Er2MgSe4 (No. 227), Al on the Mg site by DFT-HSE06 (remark: 4f levels left out) => transition level above valence band (+1/0) 2.15 eV, transition level below conduction band (+1/0) 0.03 eV
MgIn2SnAs4 (I-42m), (101) surface, ending in half a plane of Mg over As by r2SCAN+rVV10 => filled surface states above valence top 0.47 eV, tensile surface stress averaged over directions 0.3 N/m
54R-ZnS, neutral Zn vacancy, lattice site 3a (0 0 0.81), μ_Zn at the Zn-rich limit by DFT-r2SCAN => unrelaxed formation energy 4.80 eV
Sr8Bi4OF2(103) (No. 139), SrO-terminated, with Sr beneath and, on the other side, Sr-terminated, with F beneath by r2SCAN+rVV10 => mean surface energy 0.79 J/m², filled surface states above valence top 0.23 eV, empty surface states below conduction bottom 0.43 eV, mean tensile surface stress averaged over directions 0.1 N/m
Li4(O2)3(110) (No. 9), terminated by a half-occupied layer of Li, with LiO beneath by DFT-r2SCAN => work function 4.33 eV
Ag3P11 (No. 8), N on the P site, 2a (0.81, 0, 0.04) by r2SCAN with HSE06 band edges => transition level above valence band (0/-2) 1.39 eV, transition level below conduction band (0/-2) 0.06 eV
CaCu5-type YCu5 (P6/mmm) by DFT-r2SCAN => nearest neighbours (Cu–Cu) 2.48 Å, nearest neighbours (Y–Cu) 2.89 Å
CaNb2O4(110) (No. 57), terminated by 2 Nb, with 4 O and Ca beneath, from the bulk band edges by DFT-r2SCAN => ionization potential 3.66 eV
ferroelectric LiNbO3 (R3c), Cr on Li's site by r2SCAN with HSE06 band edges (remark: further charges may be stable) => unpaired electrons (charge +5) 0.00, unpaired electrons (charge +4) 1, unpaired electrons (charge +3) 2, unpaired electrons (charge +2) 3, unpaired electrons (charge +1) 2
zinc-blende GaP(110), GaP-terminated, with GaP beneath, from the bulk band edges by DFT-HSE06 => electron affinity 3.48 eV [experimental value: electron affinity = 3.45 eV (single crystal, (110) face, cleaved surface, approximate preliminary value, photoemission)]
K2AuSb (Cmcm), (110) surface, ending in half a plane of K over Sb, from the bulk band edges by DFT-HSE06 => ionization potential 2.75 eV
La6Si7Br3(011) (No. 59), Br-terminated, with Si beneath by DFT-r2SCAN => tensile surface stress averaged over directions 0.3 N/m
Cs2NaAl3F12(0001) (No. 166), terminated by a half-occupied layer of Na, with Cs beneath by DFT-r2SCAN => surface energy 0.47 J/m²
monoclinic InTaO4, Ta self-interstitial by r2SCAN with HSE06 band edges (remark: further charges may be stable) => emission width at 300 K (hole capture at charge +3) 0.67 eV
ZnIn2Te4 (No. 82), interstitial Zn diffusion, ion charge: 2, path: the easiest by HSE06 on a learned potential's paths => migration barrier 1.81 eV
ordered Ge0.5Si0.5O2 (No. 152), Si-on-Ge antisite, in the growth limit that most favours this defect by r2SCAN with HSE06 band edges (remark: Its formation energy is below zero at every Fermi level, so either the crystal takes up this defect in bulk, or a competing phase that would limit it isn't listed) => formation energy with Fermi level at valence band top (charge 0) -0.37 eV